Q: What does HSE06 hybrid DFT give for Fe2RuCd3 (P4/mmm)?
A: The formation energy is 0.27 eV per atom.

Q: What does BLYP give for rhombohedral SrBi2HfO6 (R3) (remark: doubtful: it includes the strain energy of another functional's geometry)?
A: The formation energy is -2.27 eV per atom.